amorphous InGaZnO4, O atom (bonded to 2 In and 1 Ga; 3.89 Å from the defect) at interstitial H (charge -1; as a hydroxyl; nearest metals Ga at 2.4 Å, Zn at 2.6 Å, In at 2.8 Å, Ga at 3.1 Å and Zn at 3.3 Å) by DFT-r2SCAN (remark: not checked against measurements; a learned potential made the glass; metals trap two of the electrons, and in HSE06 such forms are almost never as stable as charge +1; includes a lasting rearrangement of the glass; without the cell's charged background, about 0.2 eV higher per unit of positive charge; with the core hole its sign may differ) → initial-state O 1s core-level binding energy shift relative to the O average in the defect-free film -0.53 eV, initial-state O 1s core-level shift (CLS) from the same atom's binding energy in the pristine structure 0.10 eV